Calculated properties

* hexagonal lanthanum(III) oxide, substitutional N impurity at the O site complexed with a substitutional Ge impurity at the La site (N_O–Ge_La), charge +1, spin 1/2, on the O site with 4 La at a mean 2.39 Å, about C1 symmetry, nucleus: La with 6 O at 2.36 to 2.69 Å and 1 N at 2.73 Å, 2.73 Å from the atom with the most spin: HSE06 (remark: this charge is never the stable one; the isotropic part lacks core polarization) eigenvalue of the ¹³⁹La hyperfine interaction tensor with the smallest absolute value 24.4 MHz, ¹³⁹La A-tensor principal component (intermediate in magnitude) 25.1 MHz, ¹³⁹La A-tensor principal component (largest in magnitude) 71.0 MHz